DFT results

Within PET-OMat-S (machine-learned potential), a neutral Pd-site vacancy in calcium palladium rhodium germanide (CaPdRhGe₂) [I4̄m2] (25-atom simulation cell, with respect to the elemental phases) is found to have an energy of formation of 1.00 eV.
A Fe atom occupying a Ru lattice site in ruthenium monoboride (RuB) [Immm] (doped with 6.25% iron) was studied in HSE06 hybrid DFT, where its density of electronic states g(E) within roughly 0.4 eV on either side of the Fermi level equals 0.238 states/eV per atom.
Within HLE16, a (001)-oriented ReTl₂Cl₂Br₄ surface [C2/m] (11.8 Å thick film) (remark: not the ground state) is found to have an electron affinity (EA) of 5.87 eV.
In substituting for Ge (9-fold site) in ScNi6Ge4 [P-6m2] (1 in 12) was studied in DFT (PBEsol), where its substitution energy E_sub equals 1.65 eV.
Within HSE06 hybrid DFT, HgTl2SnI4 [C2/m] is found to have a ΔHf of -0.62 eV/atom.
Within DFT-LDA, a neutral C interstitial in Ta4Nb3VC8 [P2/m] (32-atom cell, from the pure elements) (remark: doubtful: it includes the strain energy of another functional's geometry) is found to have an energy of formation of 3.54 eV.
Within PET-OMat-S (machine-learned potential), HPN2 [P212121] is found to have a ΔHf of -0.45 eV/atom.
Neutral Ag on the Ni site (next to 1 Ag, 7 Co, 3 Cu and 1 Ni) in intermetallic Co₇Ni₂AgCu₂ [Cm] (36-atom simulation cell, with respect to the elemental phases) was studied in DFT (PBEsol), where its energy of formation equals 0.91 eV.
A (110) film of CsH2N (about 10 Å thick (on the ordered crystal's own axes), with Li for the outermost H) was studied in HSE12, where its theoretical lowest direct band-gap energy E_dir equals 0.843 eV.
Nb₄Pb₂SrBa₂O₁₅ [P3m1] was studied in HSE06 hybrid DFT, where its calculated density equals 6.970 g/cc, its mean nearest-neighbour distance equals 2.055 angstrom, its lattice parameter a equals 5.725 angstrom, its cell length c equals 11.65 angstrom, its average distance between Ba and its 12 nearest neighbours equals 2.892 angstrom and its average distance between Sr and its 12 nearest neighbours equals 2.813 angstrom.
A neutral Ge-site vacancy (next to 6 Nb and 3 Pd) in niobium palladium germanide (NbPdGe) [P6̄2m] (27-atom simulation cell, with respect to the elemental phases) was studied in SevenNet-l3i5 (machine-learned potential), where its energy of formation equals 2.35 eV.
a (010)-oriented double perovskite PtLa₂MgO₆ surface (5.6 Å thick film) was studied in MACE-MPA-0 (machine-learned potential), where its surface formation energy equals 1.22 J m⁻².
Within DFT (PBEsol), a (010) film of Ti2GaGe3 (about 11 Å thick (on the ordered crystal's own axes), with Nb for the outermost Ti) is found to have a density of electronic states g(E) within roughly 0.2 eV on either side of the Fermi level of 0.537 states/eV per atom.
Within vdW-DF2, a (100)-oriented CuBaSeF surface [P4/nmm] (4.2 Å thick film) is found to have a theoretical lowest direct band-gap energy E_dir of 0.677 eV. When CuBaSeF (P4/nmm) is measured, the band gap is 3.0 eV (298 K, bulk sample, undoped).
C38-type manganese aluminum germanide was studied in WC, where its density of electronic states g(E) within roughly 0.4 eV on either side of the Fermi level equals 0.537 states/eV per atom, its spin polarisation of the electronic states near the Fermi level equals -41.27 % and its max. atomic spin moment ms equals 1.732 Bohr magnetons. In the lab, it shows an ordered moment of 1.7 μB (Cu2Sb type, for Mn, M(I) site).
Within N12, the (110) surface of BaLa8Ir4 [C2/m] (12.3 Å film) is found to have a density of electronic states g(E) within roughly 0.2 eV on either side of the Fermi level of 0.936 states/eV per atom.
A Ba atom occupying a La lattice site in lanthanum yttrium aluminum carbide (LaY₂AlC) [P2/m] (1 out of 6) was studied in r2SCAN meta-GGA, where its lattice parameter a equals 4.939 angstrom, its cell parameter along the b axis equals 4.938 angstrom, its cell length c equals 5.223 angstrom, its doped-site bond distance d_avg, averaged over the 2 nearest neighbours equals 2.780 angstrom and its ΔV_atom/V_atom equals 1.260 %.
A Sn atom occupying a Sb lattice site (site 1 of 3) in hexagonal Sb₂Te (1 out of 24) was studied in DFT-LDA (remark: doubtful: it includes the strain energy of another functional's geometry), where its substitution energy E_sub equals 0.14 eV.
Within HSE06 hybrid DFT, the (112̄0) face of lanthanum zinc chromium oxide (La₂ZnCrO₆) [R3̄] (11.1 Å thick film) is found to have a theoretical E_gap of 2.11 eV.
Within r2SCAN meta-GGA, a Mg atom occupying a Ni lattice site in nickel nitride (Ni₃N) [P6₃22] (1 out of 18) is found to have a substitution energy E_sub of -0.60 eV.
Within MACE-MPA-0 (machine-learned potential), a (110)-oriented intermetallic BaHg₂ surface [Imma] (4.3 Å thick film) is found to have a surface formation energy of 0.41 J m⁻².
Within DFT (PBEsol), barium strontium calcium selenide (BaSr₂CaSe₄) [P2/m] is found to have a theoretical max. energy gap near EF of 1.893 eV and a theoretical energy of the lowest unoccupied state relative to the highest occupied state of 1.893 eV.
A Ge atom occupying a S lattice site in hawleyite (cadmium sulfide) (1 out of 16) was studied in DD-PBE0 (remark: doubtful), where its theoretical max. energy gap near EF equals 0.540 eV. When undoped CdS (cubic, F-43m) is measured, the band gap is 2.5 eV (direct).
A Rh atom occupying a Pt lattice site (site 1 of 2) in titanium tin platinum sulfide (TiSnPt₂S₈) [P2/m] (1 out of 4) was studied in HSE06 hybrid DFT (remark: doubtful: it includes the strain energy of another functional's geometry), where its substitution energy E_sub equals 0.51 eV.